With r2SCAN, we obtain for Er2Tc3Os [P6_3/mmc, no. 194] an E_form of -0.32 eV atom⁻¹.
Calculations on ThNiGe3 [P2/m, no. 10] with the RPA on the volume (on r²SCAN's orbitals) yield a RPA equilibrium volume of 18.68 Å³/atom.